According to LAK on r2SCAN geometries, an In atom (bonded to 5 O; 3.09 Å from the defect) at an O vacancy (charge +2; the missing O was bonded to 2 In and 1 Zn; nearest metals Zn at 2.0 Å, In at 2.4 Å, In at 2.6 Å, In at 3.1 Å and Zn at 3.1 Å) in In-Ga-Zn oxide (amorphous, 4:2:3 metal atomic ratio) (remark: such values missed their lab check, which had only other elements; a learned potential made the glass) has a QCC C_Q for In-115 of -212 MHz.

According to LAK on r2SCAN geometries, an In atom (bonded to 6 O at 2.10 to 2.48 Å) in amorphous indium-gallium oxide (3:1 In:Ga) (undefected host, quenched structure no. 2) (remark: such values missed their lab check, which had only other elements; a learned potential made the glass) has a QCC C_Q for In-115 of 225 MHz.

At the HSE06 on r2SCAN geometries level, an In atom (bonded to 5 O; 3.35 Å from the defect) at an O vacancy holding one H (charge +1; as H on metal; the missing O was bonded to 2 In and 2 Zn; nearest metals In at 1.9 Å, In at 2.4 Å, Zn at 2.8 Å, Zn at 2.8 Å and Zn at 3.0 Å) in amorphous InGaZnO$_{4}$ generated with a cooling rate of 270 K/ps (remark: such values missed their lab check, which had only other elements; a learned potential made the glass) shows a QCC C_Q for In-115 of -269 MHz.

According to LAK on r2SCAN geometries, an In atom (bonded to 5 O; 3.79 Å from the defect) at an O vacancy (charge +2; the missing O was bonded to 3 In and 1 Zn; nearest metals Zn at 1.9 Å, In at 1.9 Å, In at 2.6 Å, In at 2.9 Å and In at 3.0 Å) in In-Ga-Zn oxide (amorphous, 3:1:2 metal atomic ratio) (remark: such values missed their lab check, which had only other elements; a learned potential made the glass) has a QCC C_Q for In-115 of -311 MHz.

According to HSE06 on r2SCAN geometries, an In atom (bonded to 5 O; 3.64 Å from the defect) at interstitial H (charge -1; as a hydroxyl; nearest metals In at 2.6 Å, Ga at 2.6 Å, Ga at 2.8 Å, In at 2.8 Å and In at 3.1 Å) in In-Ga-Zn oxide (amorphous, 10:1:1 metal atomic ratio) (remark: such values missed their lab check, which had only other elements; a learned potential made the glass; it may ionize in a larger cell; metals trap two of the electrons, and in HSE06 such forms are almost never as stable as charge +1; includes a lasting rearrangement of the glass) has a QCC C_Q for In-115 of -345 MHz.

At the HSE06 on r2SCAN geometries level, an In atom (bonded to 7 O at 2.20 to 2.55 Å) in In-Ga-Zn oxide (amorphous, 3:1:1 metal atomic ratio) (undefected host, quenched structure no. 2) (remark: such values missed their lab check, which had only other elements; a learned potential made the glass) shows a QCC C_Q for In-115 of 169 MHz.

According to LAK on r2SCAN geometries, an In atom (bonded to 6 O at 2.07 to 2.59 Å) in amorphous In-Ga-Zn oxide (In:Ga:Zn = 2:2:1) (defect-free, quenched sample 2) (remark: such values missed their lab check, which had only other elements; a learned potential made the glass) has a QCC C_Q for In-115 of 248 MHz.

According to HSE06 on r2SCAN geometries, an In atom (bonded to 6 O; to 5 O without the defect; 2.75 Å from the defect) at interstitial H (charge +1; as a hydroxyl; nearest metals In at 2.6 Å, In at 2.8 Å, In at 2.8 Å, In at 3.0 Å and Ga at 3.1 Å) in amorphous In-Ga-Zn oxide (In:Ga:Zn = 2:1:1) (remark: such values missed their lab check, which had only other elements; a learned potential made the glass; the sign means little, as η is near 1) has a QCC C_Q for In-115 of 324 MHz.

At the r²SCAN level, an In atom (bonded to 6 O at 2.12 to 2.45 Å) in amorphous indium-zinc oxide (1:1 In:Zn) (undefected host, quenched structure no. 1) (remark: such values missed their lab check, which had only other elements; a learned potential made the glass) shows a QCC C_Q for In-115 of 123 MHz and an asymmetry parameter of the nuclear quadrupole interaction of 0.85.

According to LAK on r2SCAN geometries, an In atom (bonded to 5 O; 3.20 Å from the defect) at an O vacancy holding one H (charge -1; as H on metal; the missing O was bonded to 3 In; nearest metals In at 2.1 Å, In at 2.4 Å, In at 2.5 Å, In at 3.2 Å and In at 3.6 Å) in In$_{2}$O$_{3}$ (amorphous) (remark: such values missed their lab check, which had only other elements; a learned potential made the glass; it may ionize in a larger cell; metals trap two of the electrons, and in HSE06 such forms are almost never as stable as charge +1; includes a lasting rearrangement of the glass; the sign means little, as η is near 1) has a QCC C_Q for In-115 of 321 MHz.

At the r²SCAN level, an In atom (bonded to 6 O; 2.98 Å from the defect) at interstitial H (charge -1; as a hydroxyl; nearest metals Zn at 2.4 Å, In at 2.4 Å, In at 2.8 Å, Zn at 3.0 Å and In at 3.0 Å) in amorphous indium-zinc oxide (1:2 In:Zn) (remark: such values missed their lab check, which had only other elements; a learned potential made the glass; it may ionize in a larger cell; metals trap two of the electrons, and in HSE06 such forms are almost never as stable as charge +1) shows a QCC C_Q for In-115 of 272 MHz and an asymmetry parameter of the nuclear quadrupole interaction of 0.57.

At the LAK on r2SCAN geometries level, an In atom (bonded to 5 O; 4.00 Å from the defect) at an O vacancy holding one H (charge +1; as H on metal; the missing O was bonded to 1 In and 3 Zn; nearest metals Zn at 1.9 Å, Zn at 2.0 Å, In at 2.3 Å, Zn at 2.4 Å and Zn at 3.1 Å) in amorphous indium-zinc oxide (1:3 In:Zn) (remark: such values missed their lab check, which had only other elements; a learned potential made the glass) shows a QCC C_Q for In-115 of 164 MHz.

According to r²SCAN, an In atom (bonded to 5 O; 3.39 Å from the defect) at an O vacancy holding one H (charge +1; as H on metal; the missing O was bonded to 3 In; nearest metals In at 2.1 Å, In at 2.2 Å, In at 2.9 Å, In at 3.5 Å and Zn at 3.6 Å) in amorphous indium-zinc oxide (1:5 In:Zn) (remark: such values missed their lab check, which had only other elements; a learned potential made the glass) has a QCC C_Q for In-115 of 246 MHz and an asymmetry parameter of the nuclear quadrupole interaction of 0.84.

According to r²SCAN, an In atom (bonded to 5 O; to 6 O without the defect; 2.29 Å from the defect) at an O vacancy (charge +2; the missing O was bonded to 1 In and 2 Ga; nearest metals Ga at 1.8 Å, In at 2.3 Å, Ga at 2.7 Å, Ga at 2.8 Å and In at 3.2 Å) in amorphous indium-gallium oxide (1:1 In:Ga) (remark: such values missed their lab check, which had only other elements; a learned potential made the glass; includes a lasting rearrangement of the glass) has a QCC C_Q for In-115 of 370 MHz and an asymmetry parameter of the nuclear quadrupole interaction of 0.44.

At the r²SCAN level, an In atom (bonded to 5 O; 3.45 Å from the defect) at an O vacancy holding one H (charge +1; as H on metal; the missing O was bonded to 1 In, 1 Ga and 1 Zn; nearest metals Ga at 2.0 Å, Zn at 2.3 Å, In at 2.7 Å, Zn at 3.3 Å and Zn at 3.5 Å) in amorphous In-Ga-Zn oxide (In:Ga:Zn = 1:3:6) (remark: such values missed their lab check, which had only other elements; a learned potential made the glass; includes a lasting rearrangement of the glass) shows a QCC C_Q for In-115 of 230 MHz and an asymmetry parameter of the nuclear quadrupole interaction of 0.37.

At the HSE06 on r2SCAN geometries level, an In atom (bonded to 6 O; 3.24 Å from the defect) at an O vacancy (charge +2; the missing O was bonded to 3 In; nearest metals In at 2.0 Å, In at 2.3 Å, In at 2.7 Å, In at 3.2 Å and In at 3.3 Å) in amorphous indium-zinc oxide (5:1 In:Zn) (remark: such values missed their lab check, which had only other elements; a learned potential made the glass) shows a QCC C_Q for In-115 of 321 MHz.

At the LAK on r2SCAN geometries level, an In atom (bonded to 5 O at 2.06 to 2.27 Å) in In-Ga-Zn oxide (amorphous, 2:1:3 metal atomic ratio) (undefected host, quenched structure no. 1) (remark: such values missed their lab check, which had only other elements; a learned potential made the glass) shows a QCC C_Q for In-115 of -231 MHz.

According to HSE06 on r2SCAN geometries, an In atom (bonded to 6 O; 2.47 Å from the defect) at interstitial H (charge -1; as a hydroxyl; nearest metals In at 2.5 Å, In at 2.6 Å, In at 2.6 Å, Ga at 2.9 Å and In at 3.0 Å) in In-Ga-Zn oxide (amorphous, 1:2:1 metal atomic ratio) (remark: such values missed their lab check, which had only other elements; a learned potential made the glass; it may ionize in a larger cell; metals trap two of the electrons, and in HSE06 such forms are almost never as stable as charge +1; includes a lasting rearrangement of the glass) has a QCC C_Q for In-115 of -223 MHz.

At the r²SCAN level, an In atom (bonded to 6 O; 3.72 Å from the defect) at interstitial H (charge -1; as a hydroxyl; nearest metals In at 2.6 Å, Zn at 2.7 Å, In at 2.7 Å, In at 2.7 Å and Zn at 2.8 Å) in amorphous indium-zinc oxide (2:1 In:Zn) (remark: such values missed their lab check, which had only other elements; a learned potential made the glass; it may ionize in a larger cell; metals trap two of the electrons, and in HSE06 such forms are almost never as stable as charge +1) shows a QCC C_Q for In-115 of 261 MHz and an asymmetry parameter of the nuclear quadrupole interaction of 0.50.